Calculated properties

MoC in P-6m2, Pd migration by the vacancy mechanism, on C's site, paired with a vacancy of C
functional: DFT-r2SCAN
Bader charge on Pd at the saddle point: -0.40 e
local magnetic moment on Pd in the transition state: 0 μ_B
defect relaxation volume in the saddle-point configuration: 15.0 Å^3
minimum Pd-C distance at the transition state: 2.11 Å
minimum Pd-Mo distance at the transition state: 2.26 Å